First-principles data

formula & space group & method & result \\
\hline
WS2 & P-6m2 & r²SCAN+D3(BJ) & CBM effective mass 0.57 mₑ \\
MgAt$_2$ & I-42d & PBEsol & frequency of the lowest Γ-point optical mode (negative values denote imaginary frequencies) 26.55 cm⁻¹; average high-frequency dielectric constant 4.428; static refractive index n(0) averaged over directions 2.104; birefringence Δn (n$_e$ − n$_o$) 0.015 \\
ordered Sn$_{0.5}$Ge$_{0.5}$ & P6$_3$mc & LDA & longitudinal sound velocity v$_l$ (polycrystalline) 4.262 km/s; transverse sound velocity v$_t$ of the polycrystalline aggregate 2.529 km/s; θ$_D$^el 277.2 K \\
TaRu & Cmcm & HSE06 & DOS near E$_F$ (about ±0.2 eV) 0.476 states/eV per atom; mean Fermi velocity ⟨v$_F$⟩ 4.823 10⁵ m/s \\